DFT results

Within r²SCAN+rVV10, IrBi2(001) (space group P2_1/c, #14) (outermost layer Bi, subsurface Bi and Ir) is found to have an isotropic part of the surface stress tensor (positive for tension) of 0.0 N/m.

Sr6GaN5(10-12) (space group P6_3/mcm, #193) (outermost layer Sr, subsurface N) was studied in r2SCAN, where its isotropic part of the surface stress tensor (positive for tension) equals 0.7 N/m.

The (101) surface of NdPd2Si2 (space group I4/mmm) (ending in half a plane of Nd over Pd) was studied in r2SCAN, where its isotropic part of the surface stress tensor (positive for tension) equals 1.1 N/m.

The (20-1) surface of Sb2Te5 (space group C2/m) (ending in Te over Te and Sb) was studied in r²SCAN+rVV10, where its isotropic part of the surface stress tensor (positive for tension) equals 0.0 N/m.

The (001) surface of Rb2CuBr2Cl2 (space group Cmce) (ending in Cl over Rb2CuBr2) was studied in r²SCAN+rVV10, where its isotropic part of the surface stress tensor (positive for tension) equals 0.1 N/m.

Within r2SCAN, AuAlS2(10-11) (space group P6_3/mmc, #194) (outermost layer half a layer of Al, subsurface S) is found to have an isotropic part of the surface stress tensor (positive for tension) of 0.2 N/m.

Within r²SCAN+rVV10, orthorhombic dibismuth triselenide(100) (space group Pnma, #62) (outermost layer Se, subsurface Bi) is found to have an isotropic part of the surface stress tensor (positive for tension) of 0.3 N/m.

Within r2SCAN, CaPtSn(001) (space group Pnma, #62) (outermost layer Ca, subsurface Pt) is found to have an isotropic part of the surface stress tensor (positive for tension) of 1.0 N/m.

Mo3S3I(11-20) (space group R-3, #148) (outermost layer S, subsurface MoS) was studied in r2SCAN, where its isotropic part of the surface stress tensor (positive for tension) equals -0.1 N/m.

Within r2SCAN, the (001) surface of BaRu2Ge2 (space group Fddd) (ending in half a plane of Ru over BaGe2) is found to have an isotropic part of the surface stress tensor (positive for tension) of 1.2 N/m.

Within r2SCAN, Au2AgAl(102) (space group P4/mmm, #123) (outermost layer Au, subsurface AgAl) is found to have an isotropic part of the surface stress tensor (positive for tension) of 2.7 N/m.

Na3GeTe3(011) (space group P2_1/c, #14) (outermost layer Na, subsurface Na) was studied in r²SCAN+rVV10, where its isotropic part of the surface stress tensor (positive for tension) equals 0.1 N/m.

YbRh2Ge2(001) (space group I4/mmm, #139) (outermost layer half a layer of Yb, subsurface Ge) was studied in r2SCAN, where its isotropic part of the surface stress tensor (positive for tension) equals 0.4 N/m.

C7H5LaO7S(010) (space group P-1, #2) (outermost layer O, subsurface 2 H) was studied in r²SCAN+rVV10, where its isotropic part of the surface stress tensor (positive for tension) equals 0.5 N/m.

Within r2SCAN, Co4Ga3Ge(001) (space group P4/mmm, #123) (outermost layer half a layer of Ge, subsurface Co) is found to have an isotropic part of the surface stress tensor (positive for tension) of 2.6 N/m.

The (110) surface of Ca2NiN2 (space group I4/mmm) (ending in Ca2NiN2 over Ca2NiN2) was studied in r2SCAN, where its isotropic part of the surface stress tensor (positive for tension) equals 1.4 N/m.

ZrRhSi(101) (space group Pnma, #62) (outermost layer ZrSi, subsurface Zr) was studied in r2SCAN, where its isotropic part of the surface stress tensor (positive for tension) equals 1.2 N/m.

BaZn2Sn2(100) (space group P4/nmm, #129) (outermost layer BaZn2Sn2, subsurface BaZn2Sn2) was studied in r2SCAN, where its isotropic part of the surface stress tensor (positive for tension) equals 1.0 N/m.

Within r2SCAN, NiIrCuGa(110) (space group F-43m, #216) (outermost layer NiIrCuGa, subsurface NiIrCuGa) is found to have an isotropic part of the surface stress tensor (positive for tension) of 3.6 N/m.

Within r²SCAN+rVV10, LaYTe3(011) (space group Cmcm, #63) (outermost layer Te, subsurface Te and Te) is found to have an isotropic part of the surface stress tensor (positive for tension) of 1.5 N/m.

Within r2SCAN, YRhGa(100) (space group Pnma, #62) (outermost layer Y, subsurface Ga) is found to have an isotropic part of the surface stress tensor (positive for tension) of 1.8 N/m.

Within r2SCAN, Ti2VIn(100) (space group P4/mmm, #123) (outermost layer half a layer of Ti, subsurface VIn) is found to have an isotropic part of the surface stress tensor (positive for tension) of 0.8 N/m.

Within r²SCAN+rVV10, dineodymium tritelluride(100) (space group Pnma, #62) (outermost layer Te, subsurface Nd and Te) (remark: 4f levels left out) is found to have an isotropic part of the surface stress tensor (positive for tension) of 0.0 N/m.

The (10-11) surface of GdFe4B (space group P6/mmm) (ending in half a plane of Gd over Fe) was studied in r2SCAN, where its isotropic part of the surface stress tensor (positive for tension) equals 0.8 N/m.